r2SCAN+rVV10 gives an adsorbed aluminum cluster of 3 atoms on clean RuO$_2$(110) (putative global minimum, unreacted with the surface) (remark: this method missed its lab check; rests on an intact structure that is metastable against reacting with the surface; the slab's magnetism may be an artefact) a per-atom dissociation energy of the supported cluster into isolated adatoms of -0.04 eV, a single-atom removal energy, referenced to an isolated adatom on the surface of -0.77 eV, an energy per atom relative to the bulk metal of -1.17 eV and a binding energy per atom relative to free atoms (positive = bound) of 4.90 eV.